Crystal  Space group  Method  Result
La4Co3O10  P21/c  r²SCAN+U  mean Bader charge (La) 2.13 e; mean Bader charge (Co) 1.48 e; mean Bader charge (O) -1.30 e
C13H15FN2O3  #2  r²SCAN+rVV10  mean Bader charge (C) 0.22 e; mean Bader charge (H) 0.06 e; mean Bader charge (O) -0.73 e; mean Bader charge (N) -0.45 e; mean Bader charge (F) -0.68 e
Ca3Ni3Cu  #63  DFT (r2SCAN)  mean Bader charge (Ca) 1.27 e; mean Bader charge (Ni) -1.05 e; mean Bader charge (Cu) -0.65 e
Sc2RhGe2  #127  DFT (r2SCAN)  mean Bader charge (Sc) 1.53 e; mean Bader charge (Rh) -1.06 e; mean Bader charge (Ge) -1.00 e
InTi4Te8  #166  r²SCAN+rVV10  mean Bader charge (In) 0.72 e; mean Bader charge (Ti) 1.47 e; mean Bader charge (Te) -0.83 e
Sr3CaPt  #15  r²SCAN+rVV10  mean Bader charge (Sr) 0.72 e; mean Bader charge (Ca) 0.50 e; mean Bader charge (Pt) -2.66 e
Co(CH4N2S)2(SCN)2  #2  r²SCAN+rVV10  mean Bader charge (Co) 1.21 e; mean Bader charge (C) 0.81 e; mean Bader charge (N) -1.36 e; mean Bader charge (H) 0.48 e; mean Bader charge (S) -0.03 e
Mg3Ni2In  #227  DFT (r2SCAN)  mean Bader charge (Mg) 1.41 e; mean Bader charge (Ni) -1.93 e; mean Bader charge (In) -0.38 e